Computed values

LDA predicts that HfO2 in the polar orthorhombic Pca2_1 structure with Sr replacing 3.12% of the cations and O vacancies on 1.56% (compensating) and 3.12% (uncompensated) of the O sites (fully relaxed, one Hf31SrO61 SQS, uniform shift-across (SA) switching path through Pbcm, O passing through the cation planes) (remark: the same calculation in r2SCAN+rVV10 missed its lab check; real films switch at far lower fields) has an Ec (intrinsic, max. path slope, forward) of 18.0 MV/cm and an intrinsic coercive field from the maximum slope of the switching path, backward of 17.2 MV/cm.
LDA predicts that HfO2:Lu (Pca2₁, 6.25% cation-site substitution, 1.56% of O sites vacant for charge balance) ((111) thin film, in-plane biaxial strain +2%, one Hf30Lu2O63 quasirandom supercell, homogeneous ferroelectric switching with the path passing through the tetragonal polymorph) (remark: the same calculation in r2SCAN+rVV10 missed its lab check; real films switch at far lower fields) has an Ec (intrinsic, max. path slope, forward) of 10.4 MV/cm and an intrinsic coercive field from the maximum slope of the switching path, backward of 12.1 MV/cm.